Simulation summary

Crystal & Case & Functional & Remark & Principal component of A(¹⁷⁷Hf) with the smallest absolute value [MHz] & Hafnium-177 hyperfine interaction tensor eigenvalue with the middle absolute value [MHz] & Largest-magnitude principal value of the ¹⁷⁷Hf hyperfine tensor [MHz] \\
\hline
m-HfO2 & Y_Hf-V_O complex, charge 0, spin 1/2, on the O site with 3 Hf at a mean 2.08 Å, about C1 symmetry, nucleus: Hf with 6 O at 2.04 to 2.23 Å, 3.45 Å from the atom with the most spin & hybrid DFT (HSE06) & hardly checked against measurements for such a metal; the orbital term is left out, and may be large; the isotropic part lacks core polarization & 68.9 & 72.5 & 101 \\